Q: What does optB88-vdW//rev-vdW-DF2 give for SiCl<sub>2</sub>N(CH<sub>3</sub>)<sub>2</sub>(a) → N(CH<sub>3</sub>)<sub>2</sub>(a) + SiCl<sub>2</sub>(a) at the Si-terminated MoSi<sub>2</sub>(112) surface, tetragonal polymorph (remark: not checked against measurements)?
A: The reaction energy for separately adsorbed reactants and products is 0.20 eV.

Q: What does optB88-vdW//rev-vdW-DF2 give for the elementary step MoF* → Mo* + F* on Mo(110) in the presence of 8.9 preadsorbed C* per nm² (1.12 nm² cell) (remark: this method puts whole depositions too far uphill; the surface itself rearranges; the layer rearranges into a higher form than its reference, and a lower one may exist; the layer rearranges into a lower form than its reference; the layer has a lower arrangement that the search missed; may include a further rebuilding of the surface)?
A: The reaction energy for separately adsorbed reactants and products is -0.47 eV.